{"formula": "CuDy3GeSe7", "sg": "#173", "xc": "r²SCAN shifted to the HSE06 gap", "static refractive index n(0)": 2.82, "electronic contribution to the dielectric constant": 7.98, "index of refraction at 589 nm": 3.12, "Δn (long-wavelength limit)": 0.036, "birefringence (λ = 589 nm)": 0.088, "direct absorption edge (α = 1 μm⁻¹) [eV]": 2.35}
{"formula": "CrNa4SbO6", "sg": "#5", "xc": "r²SCAN+U shifted to the HSE06 gap", "static refractive index n(0)": 1.81, "electronic contribution to the dielectric constant": 3.26, "index of refraction at 589 nm": 1.84, "Δn (long-wavelength limit)": 0.078, "birefringence (λ = 589 nm)": 0.087, "V_d": 35}
{"formula": "GaInS3", "sg": "#169", "xc": "r²SCAN shifted to the HSE06 gap", "static refractive index n(0)": 2.34, "electronic contribution to the dielectric constant": 5.49, "index of refraction at 589 nm": 2.46, "Δn (long-wavelength limit)": 0.008, "birefringence (λ = 589 nm)": 0.015, "V_d": 15}
{"formula": "ZnNa2B6O11", "sg": "#15", "xc": "r²SCAN shifted to the HSE06 gap", "static refractive index n(0)": 1.57, "electronic contribution to the dielectric constant": 2.45, "index of refraction at 589 nm": 1.58, "Δn (long-wavelength limit)": 0.066, "birefringence (λ = 589 nm)": 0.068, "V_d": 77}
{"formula": "Al2EuCl8", "sg": "#13", "xc": "r²SCAN+rVV10 shifted to the HSE06 gap", "static refractive index n(0)": 1.64, "electronic contribution to the dielectric constant": 2.69, "index of refraction at 589 nm": 1.66, "Δn (long-wavelength limit)": 0.020, "birefringence (λ = 589 nm)": 0.021, "V_d": 50}
{"formula": "SnSCNF", "sg": "#62", "xc": "r²SCAN+rVV10 shifted to the HSE06 gap", "static refractive index n(0)": 2.06, "electronic contribution to the dielectric constant": 4.26, "index of refraction at 589 nm": 2.16, "Δn (long-wavelength limit)": 0.308, "birefringence (λ = 589 nm)": 0.356, "V_d": 15}
{"formula": "verneite (Al2Ca3Na2F14)", "xc": "r²SCAN shifted to the HSE06 gap", "static refractive index n(0)": 1.39, "electronic contribution to the dielectric constant": 1.94, "index of refraction at 589 nm": 1.40, "V_d": 120, "direct absorption edge (α = 1 μm⁻¹) [eV]": 9.68, "calculated offset of the absorption onset above the band gap [eV]": 0.08}
{"formula": "Ni2ZnCdF8", "sg": "#65", "xc": "r²SCAN+U shifted to the HSE06 gap", "static refractive index n(0)": 1.54, "electronic contribution to the dielectric constant": 2.37, "index of refraction at 589 nm": 1.55, "Δn (long-wavelength limit)": 0.031, "birefringence (λ = 589 nm)": 0.032, "V_d": 68}
{"formula": "ordered Cd0.5Zn0.5O", "sg": "#31", "xc": "r²SCAN shifted to the HSE06 gap", "static refractive index n(0)": 2.19, "electronic contribution to the dielectric constant": 4.79, "index of refraction at 589 nm": 2.23, "Δn (long-wavelength limit)": 0.057, "birefringence (λ = 589 nm)": 0.058, "direct absorption edge (α = 1 μm⁻¹) [eV]": 1.48}
{"formula": "MnRbP", "sg": "#129", "xc": "r²SCAN+rVV10 shifted to the HSE06 gap", "static refractive index n(0)": 2.68, "electronic contribution to the dielectric constant": 7.19, "index of refraction at 589 nm": 3.29, "Δn (long-wavelength limit)": 0.250, "birefringence (λ = 589 nm)": 0.583, "direct absorption edge (α = 1 μm⁻¹) [eV]": 1.98}
{"formula": "PuSrBaO6", "sg": "#149", "xc": "r²SCAN shifted to the HSE06 gap+SOC", "static refractive index n(0)": 2.03, "electronic contribution to the dielectric constant": 4.12, "index of refraction at 589 nm": 2.27, "Δn (long-wavelength limit)": 0.068, "birefringence (λ = 589 nm)": 0.042, "direct absorption edge (α = 1 μm⁻¹) [eV]": 2.15}
{"formula": "Li12Na3RbSi4O16", "sg": "#87", "xc": "r²SCAN shifted to the HSE06 gap", "static refractive index n(0)": 1.58, "electronic contribution to the dielectric constant": 2.50, "index of refraction at 589 nm": 1.59, "Δn (long-wavelength limit)": 0.008, "birefringence (λ = 589 nm)": 0.009, "V_d": 67}
{"formula": "C12H16Br4CuN2", "sg": "#2", "xc": "r²SCAN+rVV10 shifted to the HSE06 gap", "static refractive index n(0)": 1.76, "electronic contribution to the dielectric constant": 3.11, "index of refraction at 589 nm": 1.86, "Δn (long-wavelength limit)": 0.118, "birefringence (λ = 589 nm)": 0.189, "direct absorption edge (α = 1 μm⁻¹) [eV]": 2.28}
{"formula": "V2Se9", "sg": "#15", "xc": "r²SCAN+rVV10 shifted to the HSE06 gap", "static refractive index n(0)": 3.01, "electronic contribution to the dielectric constant": 9.06, "index of refraction at 589 nm": 3.67, "Δn (long-wavelength limit)": 0.536, "birefringence (λ = 589 nm)": 1.240, "direct absorption edge (α = 1 μm⁻¹) [eV]": 1.81}
{"formula": "pyromorphite (lead chlorophosphate)", "xc": "r²SCAN shifted to the HSE06 gap+SOC", "static refractive index n(0)": 2.04, "electronic contribution to the dielectric constant": 4.16, "index of refraction at 589 nm": 2.10, "Δn (long-wavelength limit)": 0.005, "birefringence (λ = 589 nm)": 0.005, "V_d": 26, "measured": "refractive index = 2.058 (pyromorphite, at 589 nm), size of the birefringence = 0.012 (pyromorphite, at 589 nm)"}
{"formula": "BaSiAs2O8", "sg": "#12", "xc": "r²SCAN shifted to the HSE06 gap", "static refractive index n(0)": 1.72, "electronic contribution to the dielectric constant": 2.97, "index of refraction at 589 nm": 1.74, "Δn (long-wavelength limit)": 0.044, "birefringence (λ = 589 nm)": 0.045, "V_d": 60}
{"formula": "Ce2SrPN5", "sg": "#140", "xc": "r²SCAN shifted to the HSE06 gap", "static refractive index n(0)": 3.04, "electronic contribution to the dielectric constant": 9.24, "index of refraction at 589 nm": 3.87, "Δn (long-wavelength limit)": 0.223, "birefringence (λ = 589 nm)": 0.538, "direct absorption edge (α = 1 μm⁻¹) [eV]": 1.84}
{"formula": "AgYSrS3", "sg": "#62", "xc": "r²SCAN shifted to the HSE06 gap", "static refractive index n(0)": 2.39, "electronic contribution to the dielectric constant": 5.71, "index of refraction at 589 nm": 2.54, "Δn (long-wavelength limit)": 0.021, "birefringence (λ = 589 nm)": 0.035, "direct absorption edge (α = 1 μm⁻¹) [eV]": 2.58}
{"formula": "PaNaK2Te4", "sg": "#10", "xc": "r²SCAN+rVV10 shifted to the HSE06 gap", "static refractive index n(0)": 2.48, "electronic contribution to the dielectric constant": 6.17, "index of refraction at 589 nm": 2.96, "Δn (long-wavelength limit)": 0.296, "birefringence (λ = 589 nm)": 0.732, "direct absorption edge (α = 1 μm⁻¹) [eV]": 1.89}